Computed values

Formula & Space group & Case & Method & Remark & a$_{iso}$(⁶⁷Zn) [MHz] & Zn-67 anisotropic HFCC A$_{dip}$ (A∥ = A$_{iso}$ + 2A_dip) [MHz] \\
\hline
InGaZnO4 & P2/m & Zn on Ga's site next to Zn on Ga's site, Ga and Zn ordered in rows, charge 0, spin 1, about C2h symmetry, nucleus: Zn with 4 O at 1.93 to 2.01 Å, part of the defect, 2.01 Å from the atom with the most spin, mean of 2 alike & DFT-HSE06 & the isotropic part lacks core polarization & -20.3 & 1.95 \\
wurtzite ZnO & P6$_{3}$mc, no. 186 & $\mathrm{F_{O}}$–$\mathrm{N_{O}}$ center, charge +1, spin 1/2, about Cs symmetry, nucleus: Zn with 1 N at 1.91 Å and 2 O at 1.92 Å, 1.91 Å from the atom with the most spin & DD-PBE0 on HSE06 geometries & the isotropic part lacks core polarization & -32.4 & -2.94 \\